Calculations on SiMe4 adsorbed on bare Ru(0001) (coverage 0.99 per nm², intact) with rev-vdW-DF2 yield a shortest bond from adsorbate H to surface Ru of 2.01 Å.